Q: What does r2SCAN meta-GGA give for the BeGeSi₂₉N₄₀(10-1) surface (space group #1) (remark: may be polar)?
A: The γ_surf is 2.49 J/m2.

Task: estimate the r2SCAN+rVV10 result for the Na₂MgCl₄(100) surface (space group #227).
Answer: γ_surf 0.40 J/m2

Q: What does r2SCAN meta-GGA give for the Be₄TeO₇(10-10) surface (space group #186) (remark: may be polar)?
A: The γ_surf is 2.00 J/m2.

Q: What does r2SCAN+rVV10 give for the RePt₂(0001) surface (space group #164)?
A: The γ_surf is 2.06 J/m2.

Q: What does r2SCAN meta-GGA give for the W₂NiRu(111) surface (space group #139) (spin-restricted)?
A: The γ_surf is 3.21 J/m2.

Task: estimate the r2SCAN meta-GGA result for the Li₃DyAs₂(01-13) surface (space group #164).
Answer: γ_surf 0.78 J/m2

Q: What does r2SCAN meta-GGA give for the Li₂PtSi₃(11-22) surface (space group #194)?
A: The γ_surf is 1.12 J/m2.

Q: What does r2SCAN meta-GGA give for the Mg₂PtGa(100) surface (space group #225)?
A: The γ_surf is 0.87 J/m2.

Q: What does r2SCAN+rVV10 give for the KXe₃₄Cl(30-32) surface (space group #187) (remark: perhaps lowered by a distortion)?
A: The γ_surf is 0.08 J/m2.

Task: estimate the r2SCAN meta-GGA result for the (110) surface of Mg4Co2TiO8 (space group I4/mmm).
Answer: γ_surf 0.98 J/m2

Task: estimate the r2SCAN+rVV10 result for the ScHf₂Ge₄VSe₁₂(110) surface (space group #5) (remark: perhaps lowered by a distortion).
Answer: γ_surf 0.36 J/m2

Q: What does r2SCAN+rVV10 give for the InSn₂Te₂I(130) surface (space group #63)?
A: The γ_surf is 0.29 J/m2.

Q: What does r2SCAN meta-GGA give for the Bi₁₀Ge₄O₂₃(31-1) surface (space group #1)?
A: The γ_surf is 0.72 J/m2.

Task: estimate the r2SCAN+D4 result for the Nb₂S(010) surface (space group #42).
Answer: γ_surf 1.66 J/m2

Task: estimate the r2SCAN meta-GGA result for the WMoTeSe₃(0001) surface (space group #156).
Answer: γ_surf 0.04 J/m2

Q: What does r2SCAN+rVV10 give for the GeS₂-II(100) surface?
A: The γ_surf is 0.69 J/m2.

Task: estimate the r2SCAN+rVV10 result for the Sr₃HfO₅(110) surface (space group #127).
Answer: γ_surf 1.18 J/m2

Task: estimate the r2SCAN meta-GGA result for the (221) surface of L12 Pt3Ge (space group Pm-3m) (remark: perhaps lowered by a distortion).
Answer: γ_surf 1.22 J/m2

Task: estimate the r2SCAN meta-GGA result for the (105) surface of MnCo4Al5 (space group P4/mmm).
Answer: γ_surf 2.19 J/m2

Q: What does r2SCAN meta-GGA give for the Zr₃WRe₅(401) surface (space group #63)?
A: The γ_surf is 3.13 J/m2.

Task: estimate the r2SCAN meta-GGA result for the PrPdSb(11-24) surface (space group #194).
Answer: γ_surf 0.96 J/m2

Task: estimate the r2SCAN+rVV10 result for the (10-2) surface of GdAu15Se16 (space group P2/m).
Answer: γ_surf 0.72 J/m2

Task: estimate the r2SCAN meta-GGA result for the (011) surface of La2SiO5 (space group P21/c).
Answer: γ_surf 0.94 J/m2

Task: estimate the r2SCAN meta-GGA result for the Nb₇Mo₄ReO₃₂(010) surface (space group #1).
Answer: γ_surf 0.50 J/m2

Q: What does r2SCAN meta-GGA give for the Ba₃Cu₂ScInO₅Te₂(111) surface (space group #65)?
A: The γ_surf is 0.70 J/m2.

Task: estimate the r2SCAN meta-GGA result for the CeTh₃Fe₄Si₄(001) surface (space group #99).
Answer: γ_surf 0.56 J/m2

Q: What does r2SCAN meta-GGA give for the LaGd(20-23) surface (space group #194)?
A: The γ_surf is 0.83 J/m2.

Task: estimate the r2SCAN meta-GGA result for the (10-1) surface of CsPd2Rh2O8 (space group C2/m).
Answer: γ_surf 0.97 J/m2

Task: estimate the r2SCAN meta-GGA result for the CsCl-type CoAl(211) surface.
Answer: γ_surf 2.72 J/m2

Q: What does r2SCAN meta-GGA give for the Nb₆Si₇As₅(001) surface (space group #99)?
A: The γ_surf is 0.90 J/m2.

Q: What does RPBE give for the Cu₆Sn₅(510) surface (space group #15)?
A: The γ_surf is 0.63 J/m2.

Task: estimate the r2SCAN meta-GGA result for the La₅BiTi₆Sb₆O₃₆(100) surface (space group #5).
Answer: γ_surf 1.23 J/m2